First-principles data

We ran MACE-MPA-0 (machine-learned potential) on LaB2C6 (P6/mmm, #191) (remark: doubtful: the cell and its end members may not have kept one structure) and found that its energy relative to the composition-weighted average of LaC8 and LaB8 in their P6/mmm forms is -223.9 meV per atom.